DFT results

At the hybrid DFT (HSE06) level, a Hg<sub>B</sub> center (next to 2 As and 2 Sb) in orthorhombic As<sub>2</sub>B<sub>5</sub>P<sub>2</sub>Sb (space group Imm2) (1-in-25 replacement) shows a computed widest gap near the Fermi level of 0.469 eV and a computed gap between filled and empty levels of 0.000 eV. At the DFT (PBEsol) level, a (0001) film of NbAu4 (about 12 Å thick ({111} on the underlying cubic axes), with Hg for the outermost Au) shows a mean distance to the nearest neighbour of 2.869 Å, a height between the outermost atoms of 9.890 Å and a distance from a replaced site to the nearest atom of the rest of the film of 3.109 Å. At the r²SCAN+D3(BJ)-ATM level, the orthorhombic CuSSc<sub>2</sub> (110) surface (space group Cmcm) (t<sub>film</sub> = 10.5 Å) shows a work function of 2.96 eV. According to hybrid DFT (HSE06), a neutral V<sub>Au</sub> center in orthorhombic AuBaGdSe<sub>3</sub> (space group Cmcm) (calculated in a cell of 36 atoms) has a net spin moment of the cell of 41 μB and a largest spin moment on one atom of 6.863 μB. At the DFT (PBEsol) level, the orthorhombic Al<sub>2</sub>CuGaIr<sub>2</sub>Ti<sub>3</sub> (010) surface (space group Amm2) (t<sub>film</sub> = 12.4 Å) shows a density of states within about 0.2 eV of the Fermi level of 0.737 states/eV per atom. At the SevenNet-l3i5 (machine-learned potential) level, triclinic As<sub>4</sub>Cd<sub>4</sub>Ge<sub>3</sub>P<sub>4</sub>Si (space group P1) shows a transverse speed of sound in a polycrystal of 2.139 km/s and an elastic Debye temperature of 246.4 K. According to OFR2, Ga substituting for Ru in NbRu2Al (space group Fm-3m) (1 in 16) has a substitution energy of 1.96 eV. At the r²SCAN+SOC level, the tetragonal GaRu<sub>3</sub>Ti<sub>2</sub> (101) surface (space group P4/mmm) (t<sub>film</sub> = 11.5 Å) shows a work function of 3.67 eV.